Simulation summary

r2SCAN meta-GGA run on Sc₇SiS₅ (space group Cmcm, no. 63) finished: V/N = 18.5 A^3/atom
a learned potential, on slabs that it relaxed and DFT didn't run on C₂N₂ (space group Pbca, no. 61) finished: weighted surface energy ⟨γ⟩ from the Wulff construction (slabs optimised with an ML potential, not with DFT) = 0.10 J/m2, surface area share of the dominant form in the equilibrium morphology (slabs relaxed by ML potential, not DFT) = 43 %, Wulff shape flatness (MLIP-relaxed slabs, no DFT relaxation) = 1.18, elongation of the Wulff polyhedron based on surface slabs relaxed by a machine-learned force field instead of DFT = 1.24, ECS sphericity from MLFF-relaxed slabs without DFT relaxation = 0.93
HSE06 hybrid DFT run on orthorhombic BiVO₄ finished: theoretical band gap E_g = 3.92 eV
r2SCAN meta-GGA run on BeSiAsP (space group Cc, no. 9) finished: V/N = 17.8 A^3/atom
r2SCAN+rVV10 run on clinopyroxene ZnSiO₃ (space group C2/c, no. 15) finished: theoretical density = 4.32 g cm⁻³, energy above the lowest-energy combination of other phases = 14 meV per atom, cohesive energy E_c = 5.51 eV atom⁻¹; vs expt.: ZnSiO3 (amorphous): density 3.86 g/cm³ (glass)
r2SCAN meta-GGA run on CaTi₂SnO₆ (space group Pmc2₁, no. 26) finished: B_0 = 122 GPa
BEEF-vdW, on RPBE's structures run on (0 1 3)-oriented Ir₂Si surface (space group Pnma, no. 62) finished: energy of adsorption E_ad of oxygen at the BEEF-vdW level = -0.09 eV, CO adsorption energy (BEEF-vdW) = -2.31 eV, BEEF-vdW adsorption energy of O relative to that of CO = 2.22 eV
r2SCAN meta-GGA run on Zr2CBi (space group P63/mmc) finished: V/N = 18.8 A^3/atom
r2SCAN meta-GGA run on (112̄2)-oriented Hf₅Al₃C surface (space group P6₃/mcm, no. 193) finished: surface energy σ = 2.03 J/m2
r2SCAN meta-GGA run on (011̄2)-oriented Mg₂AlCr₃S₈ surface (space group R3̄m, no. 166) (remark: on (01−12), C next to Cr, H to S) finished: E_a(CH₄* dissociation, r2SCAN) = 1.89 eV, r²SCAN barrier height E_b for dissociative chemisorption of gaseous CH₄ = 1.627 eV, dissociative chemisorption energy of CH₄ with fragments on neighbouring sites at the r²SCAN level = 1.58 eV, DFT-r2SCAN transition-state energy for bond cleavage in CH₄ = 1.63 eV
HSE06 hybrid DFT run on NaCuZrS₃ (space group Cmcm, no. 63) finished: ΔE_f = -1.37 eV atom⁻¹
r2SCAN meta-GGA run on (3 1 0)-oriented Sc₂MgGe₂ surface (space group P4/mbm, no. 127) finished: surface energy σ = 1.32 J/m2